Simulation summary

Within r2SCAN+rVV10 with HSE06 band edges, a Na_i center in tungstenite (tungsten(IV) sulfide) (space group P6_3/mmc, hexagonal) (under the most favorable growth conditions for the defect) is found to have a formation energy with Fermi level in mid gap of 0.96 eV.
Si on Ga's site in SrGa2O4 (space group P21/c) (site 4e at 0.22 0.56 0.37) was studied in DD-RSH-CAM (remark: further charges may be stable), where its transition level above valence band (+1/0) equals 6.88 eV and its transition level below conduction band (+1/0) equals 0.05 eV.